DFT results

BaAlSiF [P3m1]
functional: r2SCAN+rVV10
theoretical least direct gap: 1.26 eV

Li2Mg2In [R-3m]
functional: r2SCAN meta-GGA
width of the hyperbolic range of photon energy: 0.00 eV
chroma C*: 2
lightness L*: 89
redness a*: -1
yellowness b*: -1
least plasma energy over polarisations: 5.11 eV